Simulation summary

Na<sub>3</sub>LiS<sub>4</sub> (11-20) (space group #187) (d<sub>slab</sub> = 10.8 Å) was studied in PBEsol, where its conduction band minimum below the vacuum level equals 3.13 eV.
Within MACE-MPA-0+D3(BJ) (machine-learned potential), WMoS<sub>2</sub>Se<sub>2</sub> (space group #6) is found to have a V/N of 19.2 Å3/atom.
Within PBEsol, anti-CdCl2-type Cs<sub>2</sub>O (11-20) (d<sub>slab</sub> = 6.2 Å) is found to have an E<sub>surf</sub> of 0.23 J/m^2.
Mo<sub>3</sub>S<sub>4</sub>Te<sub>2</sub> (space group #8) was studied in MACE-MPA-0+D3(BJ) (machine-learned potential), where its incompressibility equals 65 GPa.